Calculated properties

Within HSE06 on r2SCAN geometries, an O atom (bonded to 1 In, 1 Ga and 2 Zn at 1.89 to 2.21 Å) in amorphous InGaZnO4 of low density (5.24 g/cm³) (defect-free, quenched sample 1) (remark: such values missed their lab check; a learned potential made the glass; the sign means little, as η is near 1) is found to have a ¹⁷O quadrupole coupling constant (C_Q) of 1.89 MHz.
Within LAK on r2SCAN geometries, an O atom (bonded to 1 Ga and 2 Zn; to 2 Ga and 2 Zn without the defect; 2.67 Å from the defect) at an O vacancy holding two H (charge +2; as one H on metal and a hydroxyl; the missing O was bonded to 2 Ga and 2 Zn; nearest metals Ga at 1.8 Å, Zn at 2.2 Å, Ga at 2.3 Å, Zn at 2.5 Å and Ga at 3.2 Å) in amorphous Ga-Zn oxide (Ga:Zn = 5:1) (remark: such values missed their lab check; a learned potential made the glass) is found to have a ¹⁷O quadrupole coupling constant (C_Q) of -4.13 MHz.
Within LAK on r2SCAN geometries, an O atom (bonded to 1 Ga and 2 Zn; 2.30 Å from the defect) at an O vacancy (charge +2; the missing O was bonded to 1 In and 3 Zn; nearest metals In at 1.6 Å, Zn at 2.5 Å, Zn at 2.5 Å, Zn at 2.7 Å and Ga at 3.0 Å) in amorphous indium gallium zinc oxide with an atomic ratio of In:Ga:Zn = 1:1:4 (remark: such values missed their lab check; a learned potential made the glass) is found to have a ¹⁷O quadrupole coupling constant (C_Q) of 4.52 MHz.
An O atom (bonded to 3 In and 1 Zn; 3.73 Å from the defect) at an O vacancy holding one H (charge -1; as H on metal; the missing O was bonded to 3 In and 1 Zn; nearest metals In at 1.9 Å, In at 2.2 Å, In at 2.2 Å, In at 2.4 Å and Zn at 2.9 Å) in amorphous indium gallium zinc oxide with an atomic ratio of In:Ga:Zn = 4:2:3 was studied in r2SCAN (remark: such values missed their lab check; a learned potential made the glass; it may ionize in a larger cell; metals trap two of the electrons, and in HSE06 such forms are almost never as stable as charge +1), where its ¹⁷O quadrupole coupling constant (C_Q) equals -1.71 MHz and its EFG tensor asymmetry equals 0.52.
An O atom (bonded to 3 In; 3.14 Å from the defect) at an O vacancy holding one H (charge -1; as H on metal; the missing O was bonded to 3 In and 1 Zn; nearest metals Ga at 1.6 Å, In at 1.7 Å, In at 2.4 Å, Zn at 3.0 Å and In at 3.6 Å) in amorphous indium gallium zinc oxide with an atomic ratio of In:Ga:Zn = 2:1:1 was studied in LAK on r2SCAN geometries (remark: such values missed their lab check; a learned potential made the glass; metals trap two of the electrons, and in HSE06 such forms are almost never as stable as charge +1), where its ¹⁷O quadrupole coupling constant (C_Q) equals 3.60 MHz.
An O atom (bonded to 1 In, 2 Ga and 1 Zn; 2.86 Å from the defect) at an O vacancy holding one H (charge +1; as H on metal; the missing O was bonded to 1 In and 2 Ga; nearest metals Ga at 1.9 Å, In at 2.0 Å, Ga at 2.9 Å, In at 3.1 Å and Zn at 3.3 Å) in amorphous indium gallium zinc oxide with an atomic ratio of In:Ga:Zn = 1:2:1 was studied in LAK on r2SCAN geometries (remark: such values missed their lab check; a learned potential made the glass; includes a lasting rearrangement of the glass), where its ¹⁷O quadrupole coupling constant (C_Q) equals 2.33 MHz.
Within HSE06 on r2SCAN geometries, an O atom (bonded to 3 In and 1 Zn; 2.72 Å from the defect) at an O vacancy holding one H (charge +1; as H on metal; the missing O was bonded to 1 In and 3 Zn; nearest metals Zn at 1.7 Å, In at 2.2 Å, Zn at 2.4 Å, Zn at 2.5 Å and In at 3.3 Å) in amorphous In-Zn-O with In:Zn = 1:1 (remark: such values missed their lab check; a learned potential made the glass) is found to have a ¹⁷O quadrupole coupling constant (C_Q) of -2.11 MHz.
Within HSE06 on r2SCAN geometries, an O atom (bonded to 3 In and 1 Zn; to 2 In and 1 Zn without the defect; 2.75 Å from the defect) at an O vacancy holding one H (charge +1; as H on metal; the missing O was bonded to 3 In and 1 Zn; nearest metals Zn at 1.6 Å, In at 2.1 Å, In at 2.6 Å, Zn at 3.0 Å and In at 3.0 Å) in amorphous indium gallium zinc oxide with an atomic ratio of In:Ga:Zn = 5:1:3 (remark: such values missed their lab check; a learned potential made the glass) is found to have a ¹⁷O quadrupole coupling constant (C_Q) of -2.41 MHz.
An O atom (bonded to 4 Zn; 3.11 Å from the defect) at an O vacancy (charge 0; the missing O was bonded to 1 Ga and 2 Zn; nearest metals Ga at 1.6 Å, Zn at 1.6 Å, Zn at 1.7 Å, Zn at 3.2 Å and Ga at 3.3 Å) in amorphous Ga-Zn oxide (Ga:Zn = 1:5) was studied in r2SCAN (remark: such values missed their lab check; a learned potential made the glass), where its ¹⁷O quadrupole coupling constant (C_Q) equals 1.72 MHz and its EFG tensor asymmetry equals 0.16.
Within LAK on r2SCAN geometries, an O atom (bonded to 1 In, 1 Ga and 1 Zn at 1.86 to 2.03 Å) in amorphous indium gallium zinc oxide with an atomic ratio of In:Ga:Zn = 1:3:2 (defect-free, quenched sample 1) (remark: such values missed their lab check; a learned potential made the glass) is found to have a ¹⁷O quadrupole coupling constant (C_Q) of 5.45 MHz.
Within HSE06 on r2SCAN geometries, an O atom (bonded to 1 Ga and 2 Zn; 3.29 Å from the defect) at an O vacancy holding one H (charge +1; as H on metal; the missing O was bonded to 2 In and 2 Zn; nearest metals In at 1.9 Å, Zn at 2.5 Å, In at 2.6 Å, Zn at 3.0 Å and Zn at 3.4 Å) in amorphous indium gallium zinc oxide with an atomic ratio of In:Ga:Zn = 1:1:2 (remark: such values missed their lab check; a learned potential made the glass) is found to have a ¹⁷O quadrupole coupling constant (C_Q) of 4.98 MHz.
An O atom (bonded to 2 In and 1 Ga; 2.06 Å from the defect) at an O vacancy holding two H (charge +2; as one H on metal and a hydroxyl; the missing O was bonded to 3 In and 1 Ga; nearest metals In at 2.1 Å, Ga at 2.1 Å, In at 2.4 Å, In at 2.6 Å and In at 3.3 Å) in amorphous In-Ga-O with In:Ga = 2:1 was studied in LAK on r2SCAN geometries (remark: such values missed their lab check; a learned potential made the glass), where its ¹⁷O quadrupole coupling constant (C_Q) equals 4.97 MHz.
Within r2SCAN, an O atom (bonded to 3 In and 1 Zn; 3.39 Å from the defect) at an O vacancy holding one H (charge -1; as H on metal; the missing O was bonded to 3 In and 1 Zn; nearest metals In at 1.7 Å, In at 2.1 Å, In at 2.5 Å, In at 2.7 Å and Zn at 3.7 Å) in amorphous In-Ga-Zn oxide (In:Ga:Zn = 3:1:2) (remark: such values missed their lab check; a learned potential made the glass; it may ionize in a larger cell; metals trap two of the electrons, and in HSE06 such forms are almost never as stable as charge +1) is found to have a ¹⁷O quadrupole coupling constant (C_Q) of 2.68 MHz and an EFG tensor asymmetry of 0.63.
Within r2SCAN, an O atom (bonded to 3 In and 1 Ga; 2.73 Å from the defect) at an O vacancy holding one H (charge -1; as H on metal; the missing O was bonded to 3 In and 1 Ga; nearest metals In at 2.1 Å, Ga at 2.2 Å, In at 2.5 Å, In at 2.7 Å and In at 3.7 Å) in amorphous In-Ga-O with In:Ga = 3:1 (remark: such values missed their lab check; a learned potential made the glass; it may ionize in a larger cell; metals trap two of the electrons, and in HSE06 such forms are almost never as stable as charge +1) is found to have a ¹⁷O quadrupole coupling constant (C_Q) of 0.97 MHz and an EFG tensor asymmetry of 0.22.
Within r2SCAN, an O atom (bonded to 2 In and 1 Ga; 3.53 Å from the defect) at interstitial H (charge -1; as a hydroxyl; nearest metals Zn at 2.5 Å, Ga at 2.5 Å, In at 2.7 Å, Ga at 2.8 Å and Ga at 2.8 Å) in amorphous In-Ga-Zn oxide (In:Ga:Zn = 2:2:1) (remark: such values missed their lab check; a learned potential made the glass; metals trap two of the electrons, and in HSE06 such forms are almost never as stable as charge +1) is found to have a ¹⁷O quadrupole coupling constant (C_Q) of -3.46 MHz and an EFG tensor asymmetry of 0.76.
Within LAK on r2SCAN geometries, an O atom (neighbours In at 2.12 Å (which has 4 O), In at 2.16 Å (5 O), In at 2.19 Å (5 O), In at 2.55 Å (5 O); 2.62 Å from the defect) at interstitial H (charge -1; as H on metal; nearest metals In at 1.8 Å, In at 2.0 Å, In at 2.8 Å, In at 3.2 Å and In at 3.3 Å) in amorphous In2O3 (remark: such values missed their lab check; a learned potential made the glass; usually not the lowest form at this charge) is found to have a ¹⁷O quadrupole coupling constant (C_Q) of 3.42 MHz and an EFG tensor asymmetry of 0.42.